Task: estimate the r²SCAN result for triclinic PdCu7Zn4 [P-1, #2].
Answer: EFG tensor eigenvalue Vzz for Pd 2.43 ×10²¹ V/m², EFG asymmetry parameter η at the Pd site 0.56, unsigned quadrupole coupling constant (QCC) of Pd 38.8 MHz and maximum palladium nuclear quadrupole resonance (NQR) frequency 11.0 MHz

Task: estimate the r2SCAN+U result for monoclinic Ti(SO3)2 [P21/c, #14].
Answer: EFG tensor eigenvalue Vzz for Ti 1.72 ×10²¹ V/m², EFG asymmetry parameter η at the Ti site 0.81, unsigned quadrupole coupling constant (QCC) of Ti 10.2 MHz, maximum titanium nuclear quadrupole resonance (NQR) frequency 2.04 MHz, EFG tensor eigenvalue Vzz for S -21.7 ×10²¹ V/m² and EFG asymmetry parameter η at the S site 0.05

Q: What does r²SCAN give for tetragonal Sr2Zn3AlGe4 [P-4m2, #115]?
A: The EFG tensor eigenvalue Vzz for Sr is 1.45 ×10²¹ V/m², the EFG asymmetry parameter η at the Sr site is 0.20, the unsigned quadrupole coupling constant (QCC) of Sr is 10.7 MHz, the maximum strontium nuclear quadrupole resonance (NQR) frequency is 1.77 MHz, the EFG tensor eigenvalue Vzz for Al is -1.24 ×10²¹ V/m² and the EFG asymmetry parameter η at the Al site is 0.00.

Task: estimate the r2SCAN+rVV10 result for C5H11ClN4O [P21].
Answer: EFG tensor eigenvalue Vzz for O -16.7 ×10²¹ V/m², EFG asymmetry parameter η at the O site 0.95, unsigned quadrupole coupling constant (QCC) of O 10.3 MHz, maximum oxygen nuclear quadrupole resonance (NQR) frequency 2.75 MHz, EFG tensor eigenvalue Vzz for Cl -3.10 ×10²¹ V/m² and EFG asymmetry parameter η at the Cl site 0.51

Q: What does r²SCAN give for Ge(SeO3)2 [Pa-3]?
A: The EFG tensor eigenvalue Vzz for Ge is 0.40 ×10²¹ V/m², the EFG asymmetry parameter η at the Ge site is 0.00, the unsigned quadrupole coupling constant (QCC) of Ge is 1.92 MHz, the maximum germanium nuclear quadrupole resonance (NQR) frequency is 0.319 MHz, the EFG tensor eigenvalue Vzz for Se is -34.0 ×10²¹ V/m² and the EFG asymmetry parameter η at the Se site is 0.00.

Q: What does r2SCAN+rVV10 give for tetragonal Ba2Sc2Sb2S [I4/mmm, #139]?
A: The EFG tensor eigenvalue Vzz for S is 1.22 ×10²¹ V/m², the EFG asymmetry parameter η at the S site is 0.00, the unsigned quadrupole coupling constant (QCC) of S is 2.05 MHz and the maximum sulfur nuclear quadrupole resonance (NQR) frequency is 1.03 MHz.

Q: What does r2SCAN+rVV10 give for rhombohedral MnGaCr2Te6 [R3, #146]?
A: The EFG tensor eigenvalue Vzz for Mn is 0.31 ×10²¹ V/m², the EFG asymmetry parameter η at the Mn site is 0.00, the unsigned quadrupole coupling constant (QCC) of Mn is 2.45 MHz, the maximum manganese nuclear quadrupole resonance (NQR) frequency is 0.735 MHz, the EFG tensor eigenvalue Vzz for Ga is 1.82 ×10²¹ V/m² and the EFG asymmetry parameter η at the Ga site is 0.00.

Task: estimate the r²SCAN result for rhombohedral Hf4ZnC2N [R-3m, #166].
Answer: EFG tensor eigenvalue Vzz for Zn -8.48 ×10²¹ V/m², EFG asymmetry parameter η at the Zn site 0.00, unsigned quadrupole coupling constant (QCC) of Zn 25.0 MHz, maximum zinc nuclear quadrupole resonance (NQR) frequency 7.51 MHz, EFG tensor eigenvalue Vzz for C 0.15 ×10²¹ V/m² and EFG asymmetry parameter η at the C site 0.00

Task: estimate the r²SCAN result for Ca3Au2Sn2 [C2/m].
Answer: EFG tensor eigenvalue Vzz for Sn 13.8 ×10²¹ V/m² and EFG asymmetry parameter η at the Sn site 0.20

Task: estimate the r²SCAN result for SrZnF4 [I41/a].
Answer: EFG tensor eigenvalue Vzz for Sr -1.82 ×10²¹ V/m², EFG asymmetry parameter η at the Sr site 0.00, unsigned quadrupole coupling constant (QCC) of Sr 13.4 MHz, maximum strontium nuclear quadrupole resonance (NQR) frequency 2.23 MHz, EFG tensor eigenvalue Vzz for Zn 2.77 ×10²¹ V/m² and EFG asymmetry parameter η at the Zn site 0.00

Task: estimate the r²SCAN result for hexagonal Ti6MnTe2 [P-62m, #189].
Answer: EFG tensor eigenvalue Vzz for Mn 1.97 ×10²¹ V/m², EFG asymmetry parameter η at the Mn site 0.00, unsigned quadrupole coupling constant (QCC) of Mn 15.7 MHz, maximum manganese nuclear quadrupole resonance (NQR) frequency 4.72 MHz, EFG tensor eigenvalue Vzz for Te -4.07 ×10²¹ V/m² and EFG asymmetry parameter η at the Te site 0.00

Q: What does r²SCAN give for tetragonal Pt7SnSb2 [I4/mmm, #139]?
A: The EFG tensor eigenvalue Vzz for Sn is 1.79 ×10²¹ V/m², the EFG asymmetry parameter η at the Sn site is 0.00, the EFG tensor eigenvalue Vzz for Sb is -5.18 ×10²¹ V/m², the EFG asymmetry parameter η at the Sb site is 0.00, the unsigned quadrupole coupling constant (QCC) of Sb is 68.1 MHz and the maximum antimony nuclear quadrupole resonance (NQR) frequency is 20.4 MHz.

Q: What does r²SCAN give for hexagonal CaY2Ag6 [P6/mmm, #191]?
A: The EFG tensor eigenvalue Vzz for Ca is 0.94 ×10²¹ V/m², the EFG asymmetry parameter η at the Ca site is 0.00, the unsigned quadrupole coupling constant (QCC) of Ca is 0.932 MHz, the maximum calcium nuclear quadrupole resonance (NQR) frequency is 0.200 MHz, the EFG tensor eigenvalue Vzz for Y is -1.99 ×10²¹ V/m² and the EFG asymmetry parameter η at the Y site is 0.00.

Task: estimate the r²SCAN result for cubic Ir4InSb12 [Im-3, #204].
Answer: EFG tensor eigenvalue Vzz for In 0.00 ×10²¹ V/m², EFG tensor eigenvalue Vzz for Sb -17.4 ×10²¹ V/m², EFG asymmetry parameter η at the Sb site 0.71, unsigned quadrupole coupling constant (QCC) of Sb 229 MHz and maximum antimony nuclear quadrupole resonance (NQR) frequency 63.4 MHz

Q: What does r²SCAN give for monoclinic ZnTiSiO5 [Cc, #9]?
A: The EFG tensor eigenvalue Vzz for Zn is 9.72 ×10²¹ V/m², the EFG asymmetry parameter η at the Zn site is 0.76, the unsigned quadrupole coupling constant (QCC) of Zn is 28.7 MHz, the maximum zinc nuclear quadrupole resonance (NQR) frequency is 7.89 MHz, the EFG tensor eigenvalue Vzz for Ti is -2.34 ×10²¹ V/m² and the EFG asymmetry parameter η at the Ti site is 0.47.

Q: What does r²SCAN give for orthorhombic KYbMo2O8 [Pbcn, #60]?
A: The EFG tensor eigenvalue Vzz for K is 1.47 ×10²¹ V/m², the EFG asymmetry parameter η at the K site is 0.29, the unsigned quadrupole coupling constant (QCC) of K is 2.14 MHz, the maximum potassium nuclear quadrupole resonance (NQR) frequency is 1.09 MHz, the EFG tensor eigenvalue Vzz for Mo is -8.81 ×10²¹ V/m² and the EFG asymmetry parameter η at the Mo site is 0.40.